formula; symmetry; functional; remark; energy of formation [eV/atom]; expt.
W2VTaS8; Imm2; r2SCAN; doubtful: it includes the strain energy of another functional's geometry; -1.00; -
Co3PtNi2; P2/m; LDA; doubtful: it includes the strain energy of another functional's geometry; 0.04; -
Ga2Al2AsSb3; Fmm2; BEEF-vdW; -; -0.21; -
MgBe3S3Se; Pmm2; PBEsol; -; -1.05; -
KSbBr4; C2/m; LDA; doubtful: it includes the strain energy of another functional's geometry; -1.25; -
Na2LiWO3H3; R3; HSE06; -; -1.23; -
LiUO3; R-3c; PBEsol; -; -2.88; LiUO3 (R3c): formation enthalpy -1522.3 kJ/mol, or -3.1555 eV/atom (298.15 K)
Li2Bi2O2SSe; P4mm; rev-vdW-DF2; -; -1.22; -
BaVO2H; P4/mmm; r2SCAN; -; -2.26; -
Fe2MnPdNi4; P4/mmm; HSE06; doubtful: it includes the strain energy of another functional's geometry; -0.13; -
PbSn2ZnTe4; P4mm; PET-OMAD-S (machine-learned potential); -; -0.24; -
HgPb3Se2Te2; R3m; PET-MAD-S 1.6 (machine-learned potential); -; -0.46; -
Ni3CuSn3; Cm; PBEsol; -; -0.14; -
KAu2PO4; I-42m; PBEsol; -; -1.16; -
Li5PS4Cl2; Amm2; LDA; doubtful: it includes the strain energy of another functional's geometry; -1.36; -
KInMo2O8; P-3m1; PBEsol; -; -2.01; -
perovskite LaLuO3; -; r2SCAN; -; -3.84; -
C2F6Se; P21/m; rev-vdW-DF2; -; -1.20; -
Ba2Cu2BiSb; P-4m2; BEEF-vdW; -; -0.48; -
Pu4LuCo3; I4/mcm; r2SCAN; doubtful; -0.08; -
La6As2P3Te; C2/m; PBEsol; -; -1.59; -
MgTiO3 perovskite; Pnma; PBEsol; -; -3.01; MgTiO3 (geikielite, rhombohedral, R-3): formation enthalpy -1573 kJ/mol (298 K)
NbAl6; C2/m; RPA@r2SCAN; doubtful: it includes the strain energy of another functional's geometry; -0.11; -
YbNiIn5; P4/mmm; MACE-MPA-0 (machine-learned potential); -; -0.29; -
Ni3S; C2/m; r2SCAN; -; -0.17; -
IrF2I2; Cmmm; r2SCAN+rVV10; -; -1.12; -
HfRh2Cu; P4/mmm; LAK; -; -0.67; -
C2H6Ca; P21/c; r2SCAN+SOC; doubtful: it includes the strain energy of another functional's geometry; -0.26; -
Co3InSn2; P4mm; rev-vdW-DF2; -; 0.15; -
Ag3Ni3Al; R3m; PBEsol; -; 0.02; -
AuGaTeSe; P4mm; PBEsol+D3; doubtful: it includes the strain energy of another functional's geometry; -0.20; -
Ru3Ni2Si5; R-3m; N12; doubtful: it includes the strain energy of another functional's geometry; -0.59; -